Within r2SCAN, cubic MgTiCoRh (F4̄3m, no. 216) is found to have a net spin moment of 0.00 μB/atom. Within r2SCAN, tetragonal Ni₅Ir₄ (I4/mmm, no. 139) is found to have a net spin moment of 0.45 μB/atom. orthorhombic Zr₅Mn₄Al (Pmmm, no. 47) was studied in r2SCAN, where its net spin moment equals 0.00 μB/atom. trigonal PdPt₇Cu₄ (P3̄m1, no. 164) was studied in r2SCAN, where its net spin moment equals 0.05 μB/atom.